Calculated properties

Within r2SCAN+rVV10, SrCuSb [#194] is found to have a percent change of axes for 1 percent of volume (a) of 0.23 and a percent change of axes for 1 percent of volume (c) of 0.55.